DFT results

According to GGA-PBEsol, BaSb4 in P21/c, #14 has a cell volume per atom of 39.6 Å³ per atom.